- YEr₂Li₃Se₆ [C2/m]: HSE06 (remark: 4f levels left out) computed band gap Eg 2.4 eV
- HfTl₂Br₄Cl₂ [C2/m]: HSE06 computed band gap Eg 4.1 eV
- CH₄N₄O₂ [Fdd2]: HSE06 computed band gap Eg 4.4 eV
- AgVO3 [P21/m]: HSE06 computed band gap Eg 2.5 eV
- Mg4Ag5Zn [P4/mmm]: r2SCAN computed band gap Eg 0.0 eV
- Y4RhSn8 [Pmm2]: r2SCAN computed band gap Eg 0.0 eV
- PdSnAs [P21/c]: r2SCAN computed band gap Eg 0.0 eV
- Ir₃RuSc₂Si₄ [P-4m2]: r2SCAN computed band gap Eg 0.0 eV
- InCoLa₂O₆ [P2₁/c]: HSE06 computed band gap Eg 3.8 eV
- CoSi(BO3)2 [R-3]: HSE06 computed band gap Eg 4.9 eV
- C₂₆H₃₇ClO₆SSi [P1]: HSE06 computed band gap Eg 3.7 eV
- RhNi₄La₂Sb₃ [P-4m2]: HSE06 computed band gap Eg 0.0 eV